DFT results

Within r2SCAN+U, trigonal VAlGaF₆ [P312] is found to have an energy above hull (E_hull) of 131 meV per atom and a mass density of 3.29 g/cm3.
Within r2SCAN+rVV10, rhombohedral NpSrAs₂ [R3̄m] is found to have a Sr 4d projected DOS at the Fermi level (states/eV per Sr atom) of 0.083, a Np 6d projected DOS at the Fermi level (states/eV per Np atom) of 0.14, a Np 5f projected DOS at the Fermi level (states/eV per Np atom) of 0.78, an As 4s projected DOS at the Fermi level (states/eV per As atom) of 0.007 and an As 4p projected DOS at the Fermi level (states/eV per As atom) of 0.12.
Rb2PuTa2O7 [I4/mmm] was studied in r2SCAN+U, where its free-carrier plasma energy without interband screening equals 2.04 eV, its energy of the lowest-lying plasmon equals 1.41 eV, its transparency window width above the plasmon energy equals 3.68 eV, its absorptance averaged over the solar spectrum in the opaque limit equals 80 %, its T_lum (film thickness 10 nm) equals 93 % and its average interband ε₂ between 800 and 2500 nm equals 1.7.
rhombohedral MnCdLi₂F₆ [R3] was studied in r2SCAN+U, where its principal component of the electric field gradient at the cadmium site equals 4.72 ×10²¹ V/m², its electric field gradient asymmetry η at the cadmium nucleus equals 0.00, its principal component of the electric field gradient at the manganese site equals 1.90 ×10²¹ V/m², its electric field gradient asymmetry η at the manganese nucleus equals 0.00, its Mn quadrupolar coupling magnitude equals 15.2 MHz and its highest-frequency Mn NQR line equals 4.56 MHz.
Within r2SCAN, PtGa2Al8 [C2/m] is found to have an ε2 at 0.5 eV excluding the intraband (Drude) term of 119, an ε2 at 0.75 eV excluding the intraband (Drude) term of 79, an ε2 at 1 eV excluding the intraband (Drude) term of 75, an ε2 at 1.25 eV excluding the intraband (Drude) term of 61, an ε2 at 1.5 eV excluding the intraband (Drude) term of 51 and an ε2 at 2 eV excluding the intraband (Drude) term of 40.
monoclinic TiMnSe₄ [C2/m] was studied in r2SCAN+rVV10, where its nearest-neighbour bond length d(Mn–Se) equals 2.49 Å and its nearest-neighbour bond length d(Ti–Se) equals 2.54 Å.
Mg5Rh3 [I4/mmm] was studied in r2SCAN, where its elastic constant C11 equals 186 GPa, its elastic constant C12 equals 41.4 GPa, its elastic constant C13 equals 75.0 GPa, its elastic constant C33 equals 124 GPa, its elastic constant C44 equals 66.9 GPa and its elastic constant C66 equals 35.3 GPa.
triclinic BaSbSe₂F [P1̄] was studied in r2SCAN+rVV10, where its in-plane effective electron mass m*e,∥ equals 0.35 m_e, its density of states effective mass for electrons equals 1.1 m_e, its conduction-band effective DOS at room temperature equals 2.7e+19 cm^-3, its energy distance from the lowest conduction band to the next equals 0.32 eV, its hole mass equals 3.1 m_e and its in-plane hole mass equals 2.2 m_e.
orthorhombic TaMgBiO₅ [Pbca] was studied in r2SCAN, where its energy above hull (E_hull) equals 41 meV per atom, its atomisation energy per atom equals 5.80 eV atom⁻¹, its mass density equals 8.01 g/cm3 and its spin-orbit-corrected formation energy per atom equals -2.469 eV atom⁻¹.
trigonal BiCaFrCl₆ [P312] was studied in r2SCAN shifted to the HSE06 gap + SOC, where its optical absorption edge at 1 μm⁻¹ (direct transitions only) equals 3.93 eV, its calculated absorption onset relative to the band gap equals 0.04 eV, its optical absorption edge at 10 μm⁻¹ (direct transitions only) equals 3.95 eV, its α_direct at λ = 589 nm equals 0.00 per μm and its ideal solar conversion efficiency of a 0.5 micron thick PV cell without phonon-assisted absorption equals 0.1 %.
Within r2SCAN, monoclinic RbCN₃O₆ [P2₁/c] is found to have a principal component of the electric field gradient at the rubidium site of 1.92 ×10²¹ V/m², an electric field gradient asymmetry η at the rubidium nucleus of 0.67, a Rb quadrupolar coupling magnitude of 6.19 MHz, a highest-frequency Rb NQR line of 3.32 MHz, a principal component of the electric field gradient at the carbon site of -5.88 ×10²¹ V/m² and an electric field gradient asymmetry η at the carbon nucleus of 0.06.
Within r2SCAN+rVV10, monoclinic Pb₃Xe₁₁F₅₈P₆ [C2/m] is found to have an electron effective mass m* of 1.50 m_e.
Within r2SCAN, orthorhombic Pu₂TlF₇ [Cmmm] is found to have an average volume per atom of 20 Å³ per atom.
rhombohedral Li₂NaAsI₆ [R3] was studied in r2SCAN shifted to the HSE06 gap + SOC, where its refractive index n (λ → ∞) equals 2.43, its electronic contribution to the dielectric constant equals 5.89, its RI at 589 nm equals 2.72, its long-wavelength birefringence equals 0.005, its Δn at 589 nm equals 0.016 and its νd equals 5.0.
Within r2SCAN, tetragonal Sn₃Rh₄CaSr₂ [P4̄m2] is found to have a CIE L* of 77, a CIELAB a* (+ red, − green) of -2, a CIELAB b* of 3 and a chroma in the CIE L*a*b* colour space of 3.
tetragonal RhVNb₆ [I4/mmm] was studied in r2SCAN, where its average volume per atom equals 17 Å³ per atom.